{"formula": "HfSnS2Se2", "sg": "Pm", "xc": "DFT-LDA", "formation energy per atom [eV per atom]": -0.91}